DFT results

Q: What does transition-state theory on optB88-vdW//r2SCAN+rVV10 (no better than guessing on published processes) give for the initial uptake of isopropoxodimethylaluminium after the inhibitor acetic acid (100 Pa; a full layer wherever it stays) on clean W(110) surface versus an a-SiO2 surface with 4.1 OH groups per nm² (precursor pressure at the surface 10 Pa) (remark: r2SCAN+rVV10 missed its lab check on sticking probabilities; first steps on ideal surfaces, not a film's selectivity; one patch of a glass that a learned potential made; the limits are for a further step that takes 1 s or no time; the reference surface relaxed to a lower form; the slab has a lower form; this approach missed its lab check on selectivity; uptake on SiO2 may be too low; uptake on W(110) is rough)?
A: The lower limit of log10 r_uptake(W(110)) − log10 r_uptake(SiO2) at 150 °C is -24.1 and the upper bound for the uptake rate on W(110) relative to that on SiO2, as log10, at 150 °C is 1.3.